Crystal, Space group, Case, Theory, Result, experimental value
trigonal YAl2N3, No. 164, -, DFT-PBE, "elastic stiffness constant C33 475.4 GPa; elastic stiffness constant C44 118.8 GPa; polycrystalline Poisson's ratio ν (Hill average) 0.259; speed of sound (longitudinal, polycrystalline) 8.529 km s⁻¹; polycrystalline shear wave velocity 4.865 km s⁻¹; θD^el 734.5 K", -
tetragonal MgHfAs2, No. 122, -, DFT-PBE, "elastic stiffness constant C33 63.55 GPa; elastic stiffness constant C44 15.36 GPa; polycrystalline Poisson's ratio ν (Hill average) 0.392; speed of sound (longitudinal, polycrystalline) 3.650 km s⁻¹; polycrystalline shear wave velocity 1.537 km s⁻¹; θD^el 170.5 K", -
tetragonal NiCuAl2, No. 123, -, DFT-PBE, elastic stiffness constant C33 170.4 GPa; elastic stiffness constant C44 106.5 GPa, -
rhombohedral diyttrium triselenide, No. 166, -, PBE+D3(BJ), elastic stiffness constant C33 42.83 GPa; elastic stiffness constant C44 9.67 GPa; polycrystalline Poisson's ratio ν (Hill average) 0.272, -
rhombohedral ordered CdSe0.5Te0.5, No. 160, -, PBE+D3(BJ), elastic stiffness constant C33 71.67 GPa; elastic stiffness constant C44 11.48 GPa, -
trigonal Al3SbAs2, No. 156, keeping the Ga3SbAs2 lattice, DFT-PBEsol, "elastic stiffness constant C33 131.4 GPa; elastic stiffness constant C44 30.60 GPa; polycrystalline Poisson's ratio ν (Hill average) 0.281; speed of sound (longitudinal, polycrystalline) 5.383 km s⁻¹; polycrystalline shear wave velocity 2.972 km s⁻¹; θD^el 338.9 K", -
ScAl3O6, R3, -, DFT-PBEsol, "elastic stiffness constant C33 355.3 GPa; elastic stiffness constant C44 117.1 GPa; polycrystalline Poisson's ratio ν (Hill average) 0.268; speed of sound (longitudinal, polycrystalline) 9.750 km s⁻¹; polycrystalline shear wave velocity 5.486 km s⁻¹; θD^el 866.0 K", -
Ti2SSe3, P3m1, -, DFT (LDA), elastic stiffness constant C33 56.86 GPa; elastic stiffness constant C44 20.37 GPa, -
tetragonal zirconium(IV) oxide, -, -, WC, elastic stiffness constant C33 337.5 GPa; elastic stiffness constant C44 48.76 GPa; polycrystalline Poisson's ratio ν (Hill average) 0.310, "Poisson's ratio 0.31 (tetragonal, TZP ceramic)"
α-tungstia, No. 129, -, rev-vdW-DF2, "elastic stiffness constant C33 207.6 GPa; elastic stiffness constant C44 61.38 GPa; polycrystalline Poisson's ratio ν (Hill average) 0.263; speed of sound (longitudinal, polycrystalline) 6.636 km s⁻¹; polycrystalline shear wave velocity 3.763 km s⁻¹; θD^el 518.1 K", "WO3 (phase not stated): Debye temperature 380 K (1 to 55 K, calorimetric, heat capacity)"
GaAlSb2, P3m1, -, DFT-PBEsol, "elastic stiffness constant C33 112.3 GPa; elastic stiffness constant C44 23.22 GPa; polycrystalline Poisson's ratio ν (Hill average) 0.266; estimated Vickers hardness (empirical correlation) 4.422 GPa; speed of sound (longitudinal, polycrystalline) 4.337 km s⁻¹; polycrystalline shear wave velocity 2.450 km s⁻¹", "Al0.5Ga0.5Sb (alloy, F-43m): Knoop hardness 335 kgf/mm² (polycrystal)"
WC-type niobium(III) nitride, -, -, DFT-PBE, elastic stiffness constant C33 755.2 GPa; elastic stiffness constant C44 207.4 GPa, -